crystal; symmetry; system; theory; substitution energy [eV]
GaInBAs3; Imm2, orthorhombic; P dopant on an As site (P_{As}) (next to 2 B), 1 in 15; r2SCAN; -0.12
Ba2Ga3Si; P-6m2; Cu substituting for Si, 1 in 4; PET-OMat-S (machine-learned potential); 0.45